We ran r2SCAN on Mg4Pd2In3 (space group C2/m, No. 12) and found that its states at the Fermi level per eV per atom of its element (Pd 4d) is 0.12, its states at the Fermi level per eV per atom of its element (In 5s) is 0.054 and its states at the Fermi level per eV per atom of its element (In 5p) is 0.42.